crystal; space group; case; theory; result
Pd4MgAl3; Im-3m; -; PET-OMAD-S (machine-learned potential); "G_VRH 49.96 GPa; VRH-averaged elastic modulus E 134.1 GPa; highest Γ-point phonon frequency of the simulation cell 318.1 1/cm; energy of mixing ΔE_mix (reference states: PdAl and PdMg, both in space group Pm-3m) -18.19 meV atom⁻¹; ν_VRH 0.342; polycrystalline longitudinal sound velocity 5.202 km/s"
CaLa2Pd2; P4/mbm; neutral calcium vacancy (VCa), 30 atoms/cell; TM; N(E) within ~0.4 eV of EF 0.859 states/eV per atom
Cs2KRbCa4Bi4; I4mm; -; DFT-HSE06; calculated E_gap 1.42 eV
PbSn4Te5; I4/m; -; PET-OMat-S (machine-learned potential); formation energy from the elements -0.32 eV atom⁻¹
PdRh2S4; I41/amd; neutral sulfur antisite on the rhodium site (SRh), 28-atom supercell, elemental reference states; DFT-PBEsol; formation energy 1.80 eV
NbRh2Al3; P4/mmm; (110) surface, 6.2 Å film; HSEsol+SOC; N(E) within ~0.2 eV of EF 0.494 states/eV per atom
CaMg5Sn6; C2/m; -; DFT-PBEsol; volume 23.8 Å^3/atom
TiBi2(010); Fddd; 5.1 Å slab; DFT-r2SCAN; "average nearest-neighbor distance 2.847 Å; geometric slab thickness excluding atomic radii 3.562 Å; shortest nearest-neighbor distance 2.685 Å"
PbSnSSe; Cm; -; DFT-r2SCAN; formation energy from the elements -0.55 eV atom⁻¹
Sc2IrAl; P4/mmm; neutral Sc vacancy, 32-atom cell, from the pure elements; DFT-PBEsol; formation energy 2.51 eV
strontium dioxide (SrO2); Immm; (110) slab, 9.1 Å slab; DFT-HSE06; calculated E_gap 4.02 eV
ZrAuAl2; -; (001) slab, ≈13-Å-thick layer with the outermost Al substituted by Ga, indices in the ordered crystal's lattice basis; DFT-PBEsol; N(E) within ~0.2 eV of EF 0.640 states/eV per atom